First-principles data

Calculations on TlBCl4 in I41/a with DFT (r2SCAN) yield a ΔH_f of -1.1 eV atom⁻¹.
Calculations on ordered Na0.5Li0.5Ba2O in No. 97 with r²SCAN+rVV10 yield a ΔH_f of -1.4 eV atom⁻¹.
With r²SCAN+rVV10, we obtain for KMo3Se3 in P63/m a ΔH_f of -0.8 eV atom⁻¹.
Calculations on Ag1 H3 La1 in No. 221 with DFT (r2SCAN) yield a ΔH_f of -0.2 eV atom⁻¹.
With DFT (PBE), we obtain for Nb2B2C in R-3m a ΔH_f of -0.6 eV atom⁻¹.
With DFT (r2SCAN), we obtain for SrLuTcH6 in P3m1 a ΔH_f of -0.5 eV atom⁻¹.
Calculations on DyPdSb in F-43m with DFT (r2SCAN) yield a ΔH_f of -1.3 eV atom⁻¹.
Calculations on N6 Sr1 in No. 12 with DFT (r2SCAN) yield a ΔH_f of -0.2 eV atom⁻¹. When N6 Sr1 (Fddd) is measured, the formation enthalpy is 8.8 kJ/mol (298 K).
Calculations on B1 C1 F1 Y3 in No. 164 with DFT (r2SCAN) yield a ΔH_f of -1.3 eV atom⁻¹.